Simulation summary

## ZnMo2O4 (Fd-3m), start: HSE06
G₀W₀@HSE06 results
G0W0 quasiparticle band gap with an HSE06 starting point: 2.78 eV
smallest direct QP gap between same-spin bands from one-shot GW on HSE06: 2.80 eV
splitting between majority- and minority-spin conduction band edges in HSE06-based G0W0: 0.00 eV
valence band edge spin splitting (HSE06+G0W0): 0.00 eV

## cubic lead(II) zirconate
HSE06 hybrid DFT results
theoretical electronic band gap: 3.48 eV

## Fe5Ni2 (R-3m)
r2SCAN meta-GGA results
ΔEf: -0.03 eV/atom

## ZrCrMn (Pm), (1 2 0) facet
r2SCAN meta-GGA results
surface formation energy: 2.07 J m⁻²